Calculated properties

Task: estimate the PBE result for V4Zn5 (I4/mmm).
Answer: modulus of rigidity (G) 55 GPa and Young modulus 145 GPa

Task: estimate the r2SCAN result for Co16Si7Zr6 (Fm-3m).
Answer: magnetic moment 0.0 μB per atom

Task: estimate the r2SCAN result for CaCoIr2Si2 (Cmmm).
Answer: V/N 15 A^3/atom

Task: estimate the r2SCAN result for CoLaNi4 (P6/mmm).
Answer: ΔH_f -0.2 eV per atom
As measured, CoLaNi4 (CaCu5 type, P6/mmm) has a formation enthalpy of -147.3 kJ/mol, or -0.2544 eV/atom (298 K).

Q: What does r2SCAN give for H2NiSnSr (P63/mmc)?
A: The calculated bandgap is 0.0 eV.

Task: estimate the r2SCAN result for Li7MgN3 (R-3m).
Answer: optical dielectric constant calculated with r2SCAN 4.76

Task: estimate the r2SCAN result for AgBa2TaO6 (Fm-3m).
Answer: site magnetic moment (max.) 0.64 Bohr magnetons, magnetization 0.00 T and energy gain of the FM state over the most stable alternative spin configuration -113 meV per magnetic atom

Q: What does r2SCAN give for Sc3MgH6 (P-3m1)?
A: The magnetic moment is 0.0 μB per atom.